{"formula": "Mo4WNb", "sg": "Cmm2", "xc": "PET-OMAD-S (machine-learned potential)", "shear modulus (Hill average) [GPa]": 88.53, "Young's modulus (Hill average) [GPa]": 237.0, "Poisson's ratio (Hill average)": 0.339, "longitudinal speed of sound in a polycrystal [km/s]": 5.586, "transverse speed of sound in a polycrystal [km/s]": 2.759, "elastic Debye temperature [K]": 368.1}
{"formula": "CsCl-type CsI", "sg": "Pm-3m", "case": "P = 1 GPa", "xc": "DFT-LDA", "bulk modulus [GPa]": 22, "observed": "CsI (Pm-3m) at ambient pressure: bulk modulus 12.5 GPa (piston volume)"}
{"formula": "rutile GeO2", "sg": "P42/mnm", "case": "+2% uniaxial strain along [110], other dimensions held", "xc": "r²SCAN+D3(BJ)", "remark": "without LO-TO splitting", "highest zone-center phonon frequency [cm-1]": 842, "observed": "unstrained GeO2 (rutile, P42/mnm): highest zone-centre phonon 870 cm⁻¹ (B2g Raman)"}
{"formula": "GaZn3ScSe6", "sg": "R3m", "xc": "MACE-MPA-0 (machine-learned potential)", "elastic constant C11 [GPa]": 64.64, "elastic constant C12 [GPa]": 23.31, "elastic constant C13 [GPa]": 1.49, "elastic constant C33 [GPa]": 15.96, "elastic constant C44 [GPa]": -1.98}
{"formula": "Ga2MgSc3", "sg": "P4/mmm", "xc": "rVV10", "density of states within about 0.2 eV of the Fermi level [states/eV per atom]": 0.678}
{"formula": "Mg2ScPd3", "sg": "P4/mmm", "xc": "r2SCAN meta-GGA", "lattice constant a [Å]": 3.252, "lattice constant c [Å]": 9.371, "density [g/cm³]": 6.919, "mean distance to the nearest neighbour [Å]": 2.772, "shortest distance from Sc to its first shell of neighbours [Å]": 2.797, "longest distance from Sc to its first shell of neighbours [Å]": 2.797}
{"formula": "ordered Mg1.5Zn0.5GeO4", "sg": "P-3m1", "xc": "rev-vdW-DF2", "formation energy [eV/atom]": -2.2}
{"formula": "RuRh2Ta", "sg": "P4/mmm", "xc": "PET-OMat-S (machine-learned potential)", "lowest optical phonon at the zone centre (negative if imaginary) [cm⁻¹]": 123.9}
{"formula": "Bi3SbS3Te3", "sg": "Pm", "xc": "rVV10", "lowest optical phonon at the zone centre (negative if imaginary) [cm⁻¹]": -41.25}
{"formula": "SrZn2GaSi", "sg": "I4mm", "case": "+1.6% uniaxial strain along [100]", "xc": "MACE-MPA-0 (machine-learned potential)", "volume [Å³/atom]": 20}
{"formula": "Al4Sc3YGe4", "sg": "Cm", "xc": "SevenNet-0 (machine-learned potential)", "remark": "without LO-TO splitting", "highest zone-center phonon frequency [cm-1]": 294}
{"formula": "SiTe2", "sg": "Ibam", "case": "+0.75% biaxial strain in the (001) plane", "xc": "DFT-LDA", "volume [Å³/atom]": 31}
{"formula": "ZnSc2GeO6", "sg": "P-3m1", "xc": "BEEF-vdW", "remark": "without LO-TO splitting", "highest zone-center phonon frequency [cm-1]": 697}
{"formula": "Sn2Al3RhZr3", "sg": "P-62m", "xc": "r2SCAN meta-GGA", "volume [Å³/atom]": 19}
{"formula": "SnZn3CdO6", "sg": "R3m", "xc": "DFT (PBEsol)", "volume [Å³/atom]": 13}
{"formula": "KAsF4", "sg": "C2", "xc": "DFT (PBEsol)", "lowest optical phonon at the zone centre (negative if imaginary) [cm⁻¹]": 74.55, "mean electronic relative permittivity": 2.225, "long-wavelength refractive index (mean over directions)": 1.492}